First-principles data

According to r2SCAN+SOC, the (110) face of Pd$_4$Pt$_5$Rh (P4/mmm) (5.8 Å film) has a vacuum work function of 5.31 eV.

At the r2SCAN+SOC level, the (010) face of Mo$_3$Ta$_3$V$_2$ (Immm) (4.5 Å film) shows a vacuum work function of 4.59 eV.

According to vdW-DF-C09, GeLaPd$_2$Sb (Cmme) has a density of states N(E) averaged over approximately E$_F$ ± 0.4 eV of 0.442 states/eV per atom.

According to MS1, the (010) face of HfNi$_2$Ti (P2$_1$/m) (5.9 Å film) has a density of states N(E) averaged over approximately E$_F$ ± 0.2 eV of 1.021 states/eV per atom.

According to r2SCAN, a neutral S interstitial in CsO$_8$S$_2$V (P$\bar{3}$) (36-atom cell) has a total magnetic moment per cell of 6 μB and a maximum site-projected spin moment of 1.659 μB.

According to optB88-vdW, Ca substituting for Sr in PdSn$_3$Sr (I4mm) (1 in 5) has a density of states N(E) averaged over approximately E$_F$ ± 0.4 eV of 0.322 states/eV per atom.

According to WC, the (010) face of Ca$_2$O$_4$Zr (Pbam) (14.7 Å film) (remark: doubtful: it includes the strain energy of another functional's geometry) has a γ$_{surf}$ of 1.28 J m⁻².

At the PBEsol level, a neutral missing Cs atom in Cl$_6$Cs$_2$CuMn (I4/mmm) (30-atom cell, from the pure elements) (remark: doubtful) shows a ΔE$_f$ of 4.28 eV.

At the HSEsol level, the (100) face of IMgSbSe$_2$ (C2/m) (19.8 Å film) shows a CBM depth below vacuum of 4.43 eV.

At the r2SCAN level, Nb5Mo4Ru (P4/mmm) shows a formation energy per atom of -0.19 eV atom⁻¹.

According to HSE03, the (10$\bar{1}$1) face of MoPd$_4$ (R$\bar{3}$m) (7.1 Å film) has a vacuum work function of 4.80 eV.

At the HSEsol level, Au substituting for Mg (14-fold site) in Al$_2$BaMg$_6$ (P4/mmm) (8.33% Au) shows a density of states N(E) averaged over approximately E$_F$ ± 0.4 eV of 0.380 states/eV per atom.

At the HSE06 level, AlC$_3$Mg$_2$Nb$_6$ (Cm) shows an average volume per atom of 15.2 Å^3/atom.

At the PBEsol level, the (010) face of GaPRb (C2/m) (5.9 Å film) shows a theoretical E$_g$ (direct) of 0.487 eV.

According to PBEsol, Ni substituting for Pt in Ir$_3$Pt (P4/mmm) (1 in 8) has a substitution energy E$_{sub}$ of -0.01 eV.

According to TASK, an ultrathin sheet of GeS$_2$Se$_4$Sn$_2$ has an ionization energy of 6.33 eV.